Calculated properties

At the r²SCAN+rVV10//rev-vdW-DF2 level, H2 adsorbed on Rh(111) precovered with 9.9 CO per nm² (1.01 nm² cell) (remark: the same calculation in rev-vdW-DF2 missed its lab check on clean surfaces; it may split as it lands; the slab's lower magnetic state isn't used) shows a change in adsorption energy relative to the clean surface (positive = weaker binding) of 0.33 eV. According to r²SCAN-D4//PBE0-D3(BJ), the gas-phase reaction In(mmp) → In + mmp (mmp: 1-methoxy-2-methyl-2-propoxo) (remark: not checked against measurements; spin-orbit coupling is treated only roughly) has a bond dissociation enthalpy, ΔH_298 of 346.8 kJ/mol. According to r²SCAN, an O atom (bonded to 1 In and 3 Zn; 3.36 Å from the defect) at an O vacancy (charge +2; the missing O was bonded to 4 Zn; nearest metals Zn at 2.4 Å, Zn at 2.5 Å, Zn at 2.6 Å, Zn at 2.6 Å and Zn at 3.3 Å) in amorphous In-Zn oxide (In:Zn = 1:3) (remark: such values missed their lab check; a learned potential made the glass; includes a lasting rearrangement of the glass) has an electric quadrupole coupling constant C_Q of the O-17 nucleus of 1.64 MHz and a η (EFG) of 0.19. At the transition-state theory on optB88-vdW//r²SCAN+rVV10 level, the reaction HfCpCl3 → Hf(C5H5)Cl2* + Cl* (HfCpCl3 = trichloro(cyclopentadienyl)hafnium) on clean Cu(111) (surface cell area 0.88 nm², p = 10 Pa) (remark: r2SCAN+rVV10 missed its lab check on sticking probabilities) shows an Arrhenius activation energy at 250 °C, relative to the adsorbed state of 0.09 eV, a log k (base 10, k in s⁻¹) for the surface reaction from the adsorbed state at 250 °C of 11.7, a log10(k$_{rev}$/s⁻¹) at 250 °C of 10.7 and a log10(r$_{fwd}$ / s⁻¹) per site at 250 °C, reverse reaction neglected of 3.8. According to HSE06, ZrO$_2$ in the polar orthorhombic Pca2_1 structure with La replacing 6.25% and Ge replacing 3.12% of the cations, charge-balanced by vacancies on 1.56% of the O sites (fully relaxed, single Zr$_{29}$La$_2$GeO$_{63}$ SQS) (remark: not checked against measurements; the polar phase is strongly distorted) has a ⟨ε$_∞$⟩ of 4.60. At the ωB97M-V/SMD//B3LYP-D4 level, the aqueous cleavage of the Ga-P bond of Ga(OH)2(H2O)-PH2 (a cluster model of GaP) by OH⁻ (2 further explicit waters, etchant at 1 mol/L, hydrolysis) (remark: this method missed its lab check; includes the metal's uptake of water; the metal may hold too few waters) shows an electronic energy of the pre-reaction complex with respect to the separated reactants of -129.2 kJ/mol, an electronic energy of the first transition state relative to the separated reactants (Ga-O forms and Ga-P breaks) of -32.9 kJ/mol, an electronic energy of the intermediate relative to the separated reactants (with the bond broken and no new group other than water on the metal) of -43.6 kJ/mol, an electronic energy of TS2 (H transfer) relative to the separated reactants of -38.4 kJ/mol and a ΔE$_{el}$(separated reactants → product complex) of -120.2 kJ/mol. According to HSE06, a P$_\text{Ta}$ center in B-tantalum(V) oxide (remark: the host's gap is unsure) has a (0/2−) transition level above the valence band of 4.33 eV and a (0/2−) transition level below the conduction band of 0.43 eV. At the r²SCAN level, a Si dangling bond (Si_3≡Si•) with added F near the Si$_2$N$_2$O/Si(001) interface (at a depth of 1.0 Å in the Si from interface 2) (remark: one site in one model; the site was built around H, so may be tight; a lower structure may be missing; not checked against measurements) shows a binding energy referenced to interstitial fluorine 8.0 Å inside the silicon (positive when bound, Fermi level at the silicon valence band edge) of 2.47 eV, a binding energy relative to interstitial F at a depth of 8.0 Å in the Si (positive if bound) with the Fermi level at Si midgap of 2.85 eV and an energy gained on trapping F from an interstitial site 8.0 Å deep in the Si with E$_F$ at the bottom of the Si conduction band of 2.74 eV. According to harmonic transition-state theory on rev-vdW-DF2, SiHCl$_2$* → SiCl$_2$* + H* on the Si-terminated CoSi$_2$(111) surface (remark: this method missed its lab check on barriers) has a log10 of the forward rate coefficient in s⁻¹ at 200 °C of 9.0, a log10 of the forward rate coefficient in s⁻¹ at 300 °C of 9.6, a log10 of the forward rate coefficient in s⁻¹ at 400 °C of 10.1 and a log10 of the site-normalized backward rate constant in s⁻¹ at unit coverages, 300 °C of 7.9. According to r²SCAN, Ti-alloyed polar Pca2₁ ZrO$_2$ with Ti on 6.25% of cation sites (coherently strained (111) film, -1% biaxial, disorder represented by one Zr$_{30}$Ti$_2$O$_{64}$ quasirandom cell, single ferroelectric domain, 1-axis long, 3-axis parallel to the fluorite-referenced polarization) (remark: not checked against measurements) has a piezoelectric coefficient e$_{33}$ of -2.01 C m⁻², a piezoelectric coefficient e$_{31}$ of -2.58 C m⁻², a piezoelectric coefficient e$_{32}$ of -2.42 C m⁻², a piezoelectric coefficient e$_{15}$ of -0.45 C m⁻² and a piezoelectric coefficient e$_{24}$ of 0.72 C m⁻². At the r²SCAN+rVV10 level, layered hexagonal (held flat) AlN with Zn on 25% of the cation sites and Hf on 25% of the cation sites (stress-free, one quasi-random Al24Zn12Hf12N48 cell) shows a volume per cation site of 22.57 Å³ and an axial ratio of 1.273. According to HSE06, a Si atom (bonded to 4 Si at 2.35 to 2.44 Å; 3.8 Å from the defect's centre; 3.2 Å into the Si from the interface) at a Si vacancy (charge 0; 0.6 Å into the Si from the interface) in a stack of Si$_4$O$_5$N$_2$/Si(001) stack (remark: one small model of the interface; atoms move off their sites) has a q_Si (IAO, ground state) of -0.04 e. At the r²SCAN ΔSCF on r²SCAN+rVV10 geometries level, a surface Al atom (bonded to 6 Ni and 4 Al, and to Br of the adsorbate; 0.1 Å above the adsorbate-free surface's top heavy atom; one of 4 alike) beside intact adsorbed TiBr4 on bare NiAl(110) surface (θ = 1.08 nm⁻²) (remark: its lab check passed, but had no case like this) shows a ΔE$_B$(Al 2p3/2) relative to the substrate line of 0.34 eV, an Al 2p3/2 CLS in the initial-state approximation, relative to the substrate peak of 0.49 eV and an Al 2p3/2 core-level shift from the substrate line (final-state part only) of -0.15 eV. According to LDA, Ta-doped rutile TiO$_2$ (4 Ta on Ti sites and 1 Ti vacancy per 16 formula units) (lowest-energy ordering found, stress-free lattice, symmetry F$_{222}$, ideal rutile axes chosen so that a ≤ b, single domain, mechanically clamped response at 0 K) (remark: the same calculation in r2SCAN+rVV10 missed its lab check; the rutile cell can't hold a distortion that may lower it; functionals disagree on whether it's polar; undoped rutile TiO2 comes out much too soft) has a smallest eigenvalue of the static dielectric tensor of 107, a middle eigenvalue of the static dielectric tensor of 159 and a static dielectric constant κ along the highest-permittivity principal axis of 286. At the rev-vdW-DF2//r²SCAN+rVV10 level, the reaction MgI* + Cl* + HI(g) → MgI2* + HCl(g) at a top Mg atom (originally bonded to 5 Cl) on MgCl$_2$ (10$\bar{1}$4) (A = 1.56 nm² per surface cell) (remark: not checked against measurements) shows a ligand uptake energy (negative = exothermic) of 0.19 eV. At the HSE06 + transition-state theory with a kT/h prefactor level, an O vacancy near the interface of amorphous HfO2 on amorphous InGa3Zn2O8 (1.4 Å into the amorphous InGa3Zn2O8 from interface 1, total charge +1, reaction: H in the O vacancy → the vacancy + H on a nearby anion) (remark: one path at one site in one model; not checked against measurements) shows a lg(k$_f$/s⁻¹), ZPE-corrected, at 125 °C of 4.6, a lg(k$_f$/s⁻¹), ZPE-corrected, at 400 °C of 8.2, a log10 of the ZPE-corrected reverse rate constant in s⁻¹ at 125 °C of -2.0 and a log10 of the ZPE-corrected reverse rate constant in s⁻¹ at 400 °C of 4.3. At the harmonic transition-state theory on optB88-vdW//rev-vdW-DF2 level, SiHF$_3$* → SiF$_3$* + H* on the Si-terminated Mo$_5$Si$_3$(110) surface (remark: the same calculation in rev-vdW-DF2 missed its lab check on barriers; the saddle is mainly another motion than the bond's breaking) shows a log10 of the forward rate coefficient in s⁻¹ at 200 °C of 9.9, a log10 of the forward rate coefficient in s⁻¹ at 300 °C of 10.2, a log10 of the forward rate coefficient in s⁻¹ at 400 °C of 10.4, a log10 of the site-normalized backward rate constant in s⁻¹ at unit coverages, 300 °C of 2.4 and a log10 of the reactive uptake coefficient per gas-surface collision at T = 300 °C of -2.5. According to DD-PBE0, an O vacancy in amorphous InGaZnO4 of low density (5.53 g/cm³) (168-atom sample no. 6, Fermi level at the conduction band minimum, against ½O2) (remark: a learned potential made the glass; not checked against measurements) has an E$_{form}$,min + E$_{mig}$ (long-range), charge +2 of 4.79 eV. At the PBEsol ΔSCF on HSE06 geometries level, a Si atom (bonded to 4 O at 1.58 to 1.80 Å; 5.6 Å from the defect's centre; 4.5 Å into the amorphous SiO2 from the interface) at an O vacancy with added H (charge +3; 0.4 Å into the amorphous InGaZnO4 from the interface) in a stack of amorphous SiO2 on amorphous InGaZnO4 (model 2) (remark: atoms' shifts narrowly missed their lab check; one small model of the interface; includes a wider rearrangement of the stack; atoms move off their sites; the passivant doesn't stay bonded at the defect; the frozen core made Si's shifts 12% too large in test molecules) shows a Si 2p BE shift (reference: mean peak position inside the amorphous SiO$_2$, defect absent) of 1.93 eV, a Si 2p ΔBE (initial-state part, ref. mean BE inside a-SiO$_2$ without the defect) of 2.14 eV and a ΔBE(Si 2p), final-state component, w.r.t. avg. BE inside defect-free a-SiO$_2$ of -0.21 eV. According to ωB97M-V/C-PCM//B3LYP-D4, the aqueous reaction HF + H4O6Si4 (SMILES O1[SiH]2O[SiH]3O[SiH]1O[SiH](O2)O3) → H5FO6Si4 (SMILES O[SiH]1O[SiH]2O[SiH](F)O[SiH](O1)O2) (non-ionized species at 1 mol·L⁻¹ in pure water, solvent not modeled explicitly) (remark: checked against only a few measurements) has a free-energy change ΔG from reactants to products at 25 °C of -78.9 kJ/mol. According to r²SCAN-D4//ωB97X-D3(BJ), the gas-phase dissociative electron attachment e⁻ + SnH(OMe)2 → SnH(OMe)⁻ + OCH3 (remark: not checked against measurements) has a thermodynamic threshold energy at 0 K of 0.75 eV. At the r²SCAN+rVV10 level, the 180° domain wall on (010) in polar orthorhombic (Pca21) ZrO2 (with the tetragonal pattern kept and the polar layers shifted by half a cell, strained across the polar axis by 0% along a and +3% along b) (remark: not checked against measurements) shows a computed electronic band gap (of a single domain, on the supercell's k-mesh) of 4.3 eV, a computed electronic band gap (with the walls, on the supercell's k-mesh) of 4.3 eV, a VBM shift relative to a single domain of 0.02 eV and a conduction band minimum relative to that of a single domain of 0.01 eV. At the ωB97M-V/SMD//B3LYP-D4 level, the second intermediate in the aqueous cleavage of the Si-O bond of Si(OPO(OH)2)(OSiH3)2-OSiH3 (a cluster model of SiO2) by acid hydrolysis with H3O⁺ (3 further explicit waters, etchant at 1 mol/L, associative path; at this point: adduct) shows a Wiberg bond index of the Si–O bond to the leaving group of 0.44, a q$_{IAO}$(central Si) of 1.90 e and an IAO atomic charge on the departing O atom of -0.85 e. According to CCSD(T)//ωB97X-D3(BJ), gaseous B(vinyl)Cl2 (name: dichloro(vinyl)borane) (remark: not checked against measurements) has a first vertical ionization energy of 10.96 eV, an adiabatic ionisation energy of 10.35 eV, a vertical EA of 0.28 eV, an AEA of 0.63 eV and an anion VDE of 0.79 eV. According to r²SCAN, a Li$_\text{Ga}$ center in wurtzite gallium(III) nitride (space group P6$_3$mc, No. 186) (charge state -2) has an off-centre shift of lithium relative to the lattice site of 0.01 Å. At the r²SCAN+rVV10 level, a bilayer of α-In2Se3-type Ga2Se3 (fourfold side down) in AbBcA CbBaC stacking (stacking listed bottom to top, anions in uppercase) (remark: not checked against measurements) shows a VBM vs. upper vacuum level (at 0.32 of Γ→M) of -6.367 eV, a layer 1 character of the valence-band maximum (bottom layer = 1) of 0.00 %, a layer 2 character of the valence-band maximum (bottom layer = 1) of 100 %, a CBM energy at the M point referenced to the top-surface vacuum level of -6.146 eV, a layer-resolved CBM weight (layer 1, numbered bottom to top) of 98 % and a layer-resolved CBM weight (layer 2, numbered bottom to top) of 2 %. At the HSE06 on r²SCAN geometries level, an O atom (bonded to 2 Ga and 1 Zn; 3.73 Å from the defect) at an O vacancy holding one H (charge -1; as H on metal; the missing O was bonded to 2 Ga and 1 Zn; nearest metals Ga at 1.9 Å, Zn at 1.9 Å, Ga at 2.4 Å, Zn at 3.2 Å and Ga at 3.3 Å) in a-GaZnO (Ga:Zn = 1:1) (remark: such values missed their lab check; a learned potential made the glass; metals trap two of the electrons, and in HSE06 such forms are almost never as stable as charge +1) shows an electric quadrupole coupling constant C_Q of the O-17 nucleus of 5.93 MHz. At the ωB97M-V//r²SCAN+rVV10 level, the reaction Al* + 3 F* + 2 NH3(g) → Al vacancy + AlF3(NH3)2(g) at a top Al atom (originally bonded to 5 F) on α-AlF3(01-12) at its fivefold site (1.92 nm² cell) (remark: not checked against measurements) shows an overall reaction energy, normalised to the number of atoms removed of 2.75 eV. At the optB88-vdW//r²SCAN+rVV10 level, the reaction O-H* + HfCp(NMe2)3 → O-Hf(C5H5)(NMe2)2* + HNMe2 (HfCp(NMe2)3 = (cyclopentadienyl)tris(dimethylamido)hafnium) at a full inhibitor layer of aniline (bound by aniline + OH* → C6H6N* + H2O; 4.2 per nm²) on OH-terminated amorphous HfO$_2$ (6.7 OH nm⁻²) (slab cell with a surface area of 1.19 nm²) (remark: not checked against measurements; a surface atom is drawn up, over an unknown barrier; an unconfirmed saddle; one patch of a glass that a learned potential made) shows a saddle-point energy relative to the isolated reactants of 1.20 eV, an E$_{TS}$ − E$_{IS}$, with the adsorbed state as initial state (IS) of 2.15 eV and a transition-state energy difference between the inhibited and uninhibited surfaces (inhibited − uninhibited, each at its best site) of 2.93 eV. At the scalar-relativistic r²SCAN level, a pair of neutral Fe and Rb atoms in vacuum (lowest electronic state found, unrestricted calculation) (remark: spin-contaminated, so the true ground state's may differ) shows a number of spin-up minus spin-down electrons with the atoms 2.6 Å apart of 3. According to r²SCAN, interstitially incorporated Cu in amorphous Ni$_{50}$Zr$_{50}$ (largest-void insertion with ionic relaxation, mean of the per-site values) (remark: a learned potential made the glass) has a Bader partial charge of copper at rest, not at the saddle point of -0.85 e, a V$_B$(Cu), relaxed site of 15.9 Å³, a magnetic moment of Cu at its equilibrium site of 0.0 Bohr magnetons and a relaxed NN distance around Cu of 2.37 Å. At the HSE06 level, Ge_2O≡Ge dangling bond near the Ge(001)/Al$_2$O$_3$ interface (0.8 Å into the Ge from interface 1, the upper (001) face of Ge against Al2O3, Fermi level at the VBM of Ge, against H2 molecules) (remark: one site in one model; not checked against measurements) shows a defect formation energy from the H-passivated site, charge state +1 of 1.19 eV, a defect formation energy from the H-passivated site, charge state 0 of 0.83 eV and a defect formation energy from the H-passivated site, charge state -1 of 0.93 eV.